Computed values

* ferroelectric o-phase (Pca21) Hf0.5Zr0.5O2 (111) layer between two grounded Ru (0001) contacts, 6 cation planes thick, ordered alloy, hcp Ru strained to fit the film, abrupt single-domain model, polarization counted from cubic fluorite, with 1/2 F added for each outermost cation at its top interface, polarized toward the top interface: PBEsol with a finer k-mesh on r²SCAN+rVV10 geometries (remark: not checked against measurements; includes any change in the interface's reconstruction) energy change from the stoichiometric interface (relative to F2 at 0 K, uncorrected) -3.50 eV per F added
* Janus 2H MoSSe monolayer (no substrate) with substitutional W_Mo: rev-vdW-DF2 (remark: not checked against measurements) formation energy when neutral (from bcc W and bcc Mo) 0.26 eV
* NH3 adsorbate on a clean amorphous InGaZnO4 substrate, coverage 0.86 per nm², intact: r²SCAN+rVV10 (remark: one small patch, and a learned potential made the glass) deformation energy of the surface 0.33 eV, deformation energy of the adsorbate 0.02 eV, interaction energy of the deformed adsorbate and surface -2.00 eV, nonlocal dispersion term of the adsorption energy -0.12 eV, zero-point energy change on adsorption 0.12 eV, highest harmonic wavenumber of the adsorbate 3567 cm-1
* pseudomorphic Os film on Cu(111): rev-vdW-DF2 (remark: the same calculation in r2SCAN+rVV10 missed its lab check on wetting) energy per atom to add monolayer 1 from the unstrained bulk metal (negative if it wets) 1.10 eV, energy per atom to add monolayer 2 from the unstrained bulk metal 0.52 eV, energy per atom to add monolayer 3 from the unstrained bulk metal 0.57 eV, change in surface energy from the first monolayer, against the bulk metal 3.12 J/m², binding energy per atom of the first monolayer against free atoms (positive if bound) 7.61 eV, energy per atom to bury the first monolayer under the substrate's top layer -0.02 eV